First-principles data

CCr₂MoN₂ (P6₃/mmc) was studied in DFT-r2SCAN, where its total magnetic moment per atom equals 0.0 μ_B/atom.